DFT results

a-In–Ga–Zn–O with cation ratio In:Ga:Zn = 1:1:4, H atom (neighbours Zn at 1.64 Å (which has 4 O), Zn at 1.71 Å (3 O); nearest O at 2.58 and 2.64 Å) at interstitial H (charge -1; as H on metal; nearest metals Zn at 1.6 Å, Zn at 1.7 Å, In at 2.9 Å, In at 2.9 Å and Zn at 3.0 Å) / HSE06 on r²SCAN geometries (remark: such values missed their lab check, which had only other elements; a learned potential made the glass; usually not the lowest form at this charge) / quadrupole coupling C_Q of ²H 0.063 MHz / field-gradient asymmetry η 0.48